DFT results

We ran HSE06+BSE on TlMgNaF4 [I4mm] and found that its binding energy of the first direct exciton is 0.966 eV, its energy of the lowest optically active exciton is 3.828 eV and its refractive index at 589 nm including excitonic effects is 1.833.
We ran HSE06+BSE on BN [Fmm2] (sheared by +6.75% between the [001] and [100] axes) and found that its binding energy of the first direct exciton is 0.769 eV, its energy of the lowest optically active exciton is 5.033 eV and its refractive index at 589 nm including excitonic effects is 2.200. Measurements on unstrained BN (hexagonal, P63/mmc) find an exciton binding energy of 130 meV, or 0.13 eV. Measurements on unstrained BN (zincblende, F-43m) find a refractive index of 2.117 (visible range).